[LAK on r²SCAN geometries] a-InGaZnO4 cooled at a rate of 270 × 10¹² K/s, O atom (bonded to 2 In and 1 Zn at 1.91 to 2.07 Å), defect-free, quenched sample 2 (remark: such values missed their lab check; a learned potential made the glass): ¹⁷O quadrupolar coupling constant C_Q = 4.07 MHz